{"formula": "α-cristobalite SiO2(101) slab bearing 4.9 single silanols (≡Si-OH) per square nanometer of surface", "case": "those unreacted O-H bonds that were held in place (6 per cell) around the step O-H* + Ir(MeCp)(chd) → O-Ir(chd)* + MeCpH (chd = 1,3-cyclohexadiene), cell area 1.6 nm²", "xc": "finite-field PBEsol", "remark": "not checked against measurements; the product may have lower forms; each bond is taken as a local mode", "total integrated IR intensity of their stretching bands after the step (out-of-plane polarization) [km/mol]": 58}
{"formula": "Si(100)-(2×1), with one H on each dimer atom", "case": "those unreacted Si-H bonds that were held in place (7 per cell) around the step Si-H* + Hf(NEtMe)4 → Si-NEtMe* + HfH(NEtMe)3, 1.2 nm² cell", "xc": "finite-field PBEsol", "remark": "not checked against measurements; the product may have lower forms; each bond is taken as a local mode", "total integrated IR intensity of their stretching bands after the step (out-of-plane polarization) [km/mol]": 88}